Calculated properties

Ca2PtZn2 [No. 12] by r2SCAN => mean atoms-in-molecules (AIM) basin volume for Ca 15.2 Å3, mean atoms-in-molecules (AIM) basin volume for Pt 31.2 Å3, mean atoms-in-molecules (AIM) basin volume for Zn 25.4 Å3
CaPtTeO6 [P-31c] by r2SCAN => mean atoms-in-molecules (AIM) basin volume for Ca 12.3 Å3, mean atoms-in-molecules (AIM) basin volume for Pt 12.7 Å3, mean atoms-in-molecules (AIM) basin volume for Te 8.8 Å3, mean atoms-in-molecules (AIM) basin volume for O 14.0 Å3
K3Cu2PdBr9 [No. 164] by r2SCAN+U+rVV10 => mean atoms-in-molecules (AIM) basin volume for K 22.3 Å3, mean atoms-in-molecules (AIM) basin volume for Cu 11.8 Å3, mean atoms-in-molecules (AIM) basin volume for Pd 15.2 Å3, mean atoms-in-molecules (AIM) basin volume for Br 32.8 Å3
MgCoIrSn [F-43m] by r2SCAN => mean atoms-in-molecules (AIM) basin volume for Mg 5.0 Å3, mean atoms-in-molecules (AIM) basin volume for Co 14.5 Å3, mean atoms-in-molecules (AIM) basin volume for Ir 24.6 Å3, mean atoms-in-molecules (AIM) basin volume for Sn 16.8 Å3
GeTa3(PO4)6 [R3] by r2SCAN => mean atoms-in-molecules (AIM) basin volume for Ge 5.7 Å3, mean atoms-in-molecules (AIM) basin volume for Ta 9.4 Å3, mean atoms-in-molecules (AIM) basin volume for P 2.7 Å3, mean atoms-in-molecules (AIM) basin volume for O 16.1 Å3
indium sulfide [No. 9] by r2SCAN+rVV10 => mean atoms-in-molecules (AIM) basin volume for In 18.9 Å3, mean atoms-in-molecules (AIM) basin volume for S 30.6 Å3
Ta4C3 [No. 160] by r2SCAN => mean atoms-in-molecules (AIM) basin volume for Ta 13.1 Å3, mean atoms-in-molecules (AIM) basin volume for C 11.2 Å3
Nb3CoAl2C [Fd-3m] by r2SCAN => mean atoms-in-molecules (AIM) basin volume for Nb 14.7 Å3, mean atoms-in-molecules (AIM) basin volume for Co 22.4 Å3, mean atoms-in-molecules (AIM) basin volume for Al 9.9 Å3, mean atoms-in-molecules (AIM) basin volume for C 11.3 Å3
TlSrCrCl6 [P-31c] by r2SCAN+U+rVV10 => mean atoms-in-molecules (AIM) basin volume for Tl 32.0 Å3, mean atoms-in-molecules (AIM) basin volume for Sr 19.4 Å3, mean atoms-in-molecules (AIM) basin volume for Cr 9.2 Å3, mean atoms-in-molecules (AIM) basin volume for Cl 32.9 Å3
Y2NiCu2 [C2/m] by r2SCAN => mean atoms-in-molecules (AIM) basin volume for Y 16.6 Å3, mean atoms-in-molecules (AIM) basin volume for Ni 19.2 Å3, mean atoms-in-molecules (AIM) basin volume for Cu 21.4 Å3
ThTe2I2 [No. 12] by r2SCAN+rVV10 => mean atoms-in-molecules (AIM) basin volume for Th 22.7 Å3, mean atoms-in-molecules (AIM) basin volume for Te 42.3 Å3, mean atoms-in-molecules (AIM) basin volume for I 45.4 Å3
Mn3Al5 [No. 65] by r2SCAN => mean atoms-in-molecules (AIM) basin volume for Mn 15.9 Å3, mean atoms-in-molecules (AIM) basin volume for Al 13.1 Å3
Ba7PdAu4 [No. 8] by r2SCAN => mean atoms-in-molecules (AIM) basin volume for Ba 34.7 Å3, mean atoms-in-molecules (AIM) basin volume for Pd 43.0 Å3, mean atoms-in-molecules (AIM) basin volume for Au 48.0 Å3
Ba2SnGe [No. 38] by r2SCAN => mean atoms-in-molecules (AIM) basin volume for Ba 32.2 Å3, mean atoms-in-molecules (AIM) basin volume for Sn 42.6 Å3, mean atoms-in-molecules (AIM) basin volume for Ge 39.2 Å3
Na2CeUCl8 [P2/m] by r2SCAN+U => mean atoms-in-molecules (AIM) basin volume for Na 9.6 Å3, mean atoms-in-molecules (AIM) basin volume for Ce 20.4 Å3, mean atoms-in-molecules (AIM) basin volume for U 22.1 Å3, mean atoms-in-molecules (AIM) basin volume for Cl 36.4 Å3
Hf2BBi [No. 194] by r2SCAN => mean atoms-in-molecules (AIM) basin volume for Hf 14.6 Å3, mean atoms-in-molecules (AIM) basin volume for B 17.1 Å3, mean atoms-in-molecules (AIM) basin volume for Bi 30.6 Å3
HfZr2TaN [No. 123] by r2SCAN => mean atoms-in-molecules (AIM) basin volume for Hf 16.6 Å3, mean atoms-in-molecules (AIM) basin volume for Zr 15.7 Å3, mean atoms-in-molecules (AIM) basin volume for Ta 30.0 Å3, mean atoms-in-molecules (AIM) basin volume for N 11.7 Å3
Na10EuSn12 [No. 217] by r2SCAN => mean atoms-in-molecules (AIM) basin volume for Na 11.8 Å3, mean atoms-in-molecules (AIM) basin volume for Eu 21.6 Å3, mean atoms-in-molecules (AIM) basin volume for Sn 47.5 Å3
YMg2Ge [P4/mmm] by r2SCAN => mean atoms-in-molecules (AIM) basin volume for Y 18.3 Å3, mean atoms-in-molecules (AIM) basin volume for Mg 14.5 Å3, mean atoms-in-molecules (AIM) basin volume for Ge 39.5 Å3
K2Ba(SO4)2 [No. 166] by r2SCAN => mean atoms-in-molecules (AIM) basin volume for K 18.2 Å3, mean atoms-in-molecules (AIM) basin volume for Ba 23.4 Å3, mean atoms-in-molecules (AIM) basin volume for S 3.5 Å3, mean atoms-in-molecules (AIM) basin volume for O 15.4 Å3
LaBi3 [No. 63] by r2SCAN+rVV10 => mean atoms-in-molecules (AIM) basin volume for La 24.5 Å3, mean atoms-in-molecules (AIM) basin volume for Bi 35.0 Å3
Ca2Cu3AuGe4 [No. 115] by r2SCAN => mean atoms-in-molecules (AIM) basin volume for Ca 13.7 Å3, mean atoms-in-molecules (AIM) basin volume for Cu 15.8 Å3, mean atoms-in-molecules (AIM) basin volume for Au 23.4 Å3, mean atoms-in-molecules (AIM) basin volume for Ge 20.4 Å3
RbAgIrF6 [No. 5] by r2SCAN => mean atoms-in-molecules (AIM) basin volume for Rb 27.7 Å3, mean atoms-in-molecules (AIM) basin volume for Ag 21.8 Å3, mean atoms-in-molecules (AIM) basin volume for Ir 12.4 Å3, mean atoms-in-molecules (AIM) basin volume for F 16.3 Å3
Sc4C2TeS [No. 187] by r2SCAN => mean atoms-in-molecules (AIM) basin volume for Sc 10.2 Å3, mean atoms-in-molecules (AIM) basin volume for C 18.9 Å3, mean atoms-in-molecules (AIM) basin volume for Te 31.2 Å3, mean atoms-in-molecules (AIM) basin volume for S 24.1 Å3
Pd9Au2Bi4 [P-3m1] by r2SCAN => mean atoms-in-molecules (AIM) basin volume for Pd 17.1 Å3, mean atoms-in-molecules (AIM) basin volume for Au 20.5 Å3, mean atoms-in-molecules (AIM) basin volume for Bi 20.0 Å3
CaCePt2As2 [No. 164] by r2SCAN => mean atoms-in-molecules (AIM) basin volume for Ca 13.6 Å3, mean atoms-in-molecules (AIM) basin volume for Ce 19.7 Å3, mean atoms-in-molecules (AIM) basin volume for Pt 25.4 Å3, mean atoms-in-molecules (AIM) basin volume for As 22.5 Å3
Ba4GaNbO8 [No. 14] by r2SCAN => mean atoms-in-molecules (AIM) basin volume for Ba 23.7 Å3, mean atoms-in-molecules (AIM) basin volume for Ga 9.2 Å3, mean atoms-in-molecules (AIM) basin volume for Nb 9.0 Å3, mean atoms-in-molecules (AIM) basin volume for O 15.2 Å3
Rb6CaTe4 [No. 186] by r2SCAN+rVV10 => mean atoms-in-molecules (AIM) basin volume for Rb 32.2 Å3, mean atoms-in-molecules (AIM) basin volume for Ca 16.2 Å3, mean atoms-in-molecules (AIM) basin volume for Te 66.7 Å3
Cu5Al [No. 12] by r2SCAN => mean atoms-in-molecules (AIM) basin volume for Cu 12.8 Å3, mean atoms-in-molecules (AIM) basin volume for Al 7.0 Å3
A-type holmium oxide by r2SCAN => mean atoms-in-molecules (AIM) basin volume for Ho 13.0 Å3, mean atoms-in-molecules (AIM) basin volume for O 13.3 Å3
ZrTi3Rh6 [P21/m] by r2SCAN => mean atoms-in-molecules (AIM) basin volume for Zr 13.1 Å3, mean atoms-in-molecules (AIM) basin volume for Ti 9.1 Å3, mean atoms-in-molecules (AIM) basin volume for Rh 18.3 Å3
Tl2Ni(SeO3)2 [C2/m] by r2SCAN+U+rVV10 => mean atoms-in-molecules (AIM) basin volume for Tl 27.9 Å3, mean atoms-in-molecules (AIM) basin volume for Ni 12.6 Å3, mean atoms-in-molecules (AIM) basin volume for Se 15.6 Å3, mean atoms-in-molecules (AIM) basin volume for O 15.0 Å3